Task: estimate the r²SCAN result for As₂Ga₄NP (space group P4̄2m).
Answer: lowest optical phonon at the zone centre (negative if imaginary) 96.55 cm⁻¹

Task: estimate the PET-OMAD-S (machine-learned potential) result for Ba2MgTeO6 (space group Fm-3m).
Answer: shear modulus (Hill average) 76.99 GPa, Young's modulus (Hill average) 190.3 GPa, elastic constant C11 201.8 GPa, elastic constant C12 79.00 GPa, elastic constant C44 89.58 GPa and Poisson's ratio (Hill average) 0.236

Task: estimate the r²SCAN result for MgO₄S (space group Pmn2₁).
Answer: shear modulus (Hill average) 52.18 GPa, Young's modulus (Hill average) 130.3 GPa, Poisson's ratio (Hill average) 0.248, longitudinal speed of sound in a polycrystal 7.035 km/s and transverse speed of sound in a polycrystal 4.071 km/s

Task: estimate the HSE result for MnTe₄Ti (space group P3̄m1) (P = 1 GPa).
Answer: calculated band gap 0.00 eV